With DFT (LDA), we obtain for a (001)-oriented monoclinic Ca4IrPt surface (space group C2/c, monoclinic) (10.5 Å thick film) (remark: doubtful: it includes the strain energy of another functional's geometry) a surface energy γ of 1.15 J/m^2.
With DFT-PBEsol, we obtain for a (100)-oriented tetragonal Sc4Ge2O surface (space group I4/mmm, tetragonal) (8.3 Å thick film) a surface energy γ of 1.34 J/m^2.
With rev-vdW-DF2, we obtain for a (100)-oriented tetragonal Ca4BiTe2Br surface (space group I4/mmm, tetragonal) (9.4 Å thick film) (remark: doubtful: it includes the strain energy of another functional's geometry) a surface energy γ of 0.46 J/m^2.
Calculations on a (001)-oriented orthorhombic BaInSb surface (space group Pnma, orthorhombic) (9.9 Å thick film) with DFT-r2SCAN yield a surface energy γ of 0.48 J/m^2.